First-principles data

1. Ti3VS8 in Immm: DFT-LDA calculated band gap 0.00 eV
2. tetragonal rubidium calcium chloride(100) slab in #127, 11.1 Å film: WC surface energy 0.31 J/m2